Simulation summary

Within rev-vdW-DF2, a sheet of WSTe (two layers, parallel, S over W) (remark: doubtful) is found to have an electron affinity of 3.26 eV.
Within DFT-r2SCAN, a 2D slab of LaFI₂ (parallel-stacked bilayer, I on top of La) is found to have an electron affinity of 3.68 eV.
A 2D slab of PbAt₂ was studied in r2SCAN+rVV10, where its electron affinity equals 3.71 eV.
Within EV93, a 2D slab of SnHgSe₂ (two stacked monolayers, same orientation, selenium over hollow sites) (remark: doubtful) is found to have an electron affinity of 3.63 eV.
A 2D slab of CaTlSCl was studied in r2SCAN+rVV10 (remark: doubtful), where its electron affinity equals 4.02 eV.
Within rev-vdW-DF2, a sheet of GaSe is found to have an electron affinity of 4.27 eV.
Within DFT (LDA), a 2D slab of ordered Ga₀.₅Al₀.₅Se₀.₅S₀.₅ (bilayer, parallel stacking, Se over Se) (remark: doubtful) is found to have an electron affinity of 3.68 eV.
Within HSE06+D3, a 2D slab of CaMgSbI (parallel-stacked bilayer, I on top of Sb) is found to have an electron affinity of 3.49 eV.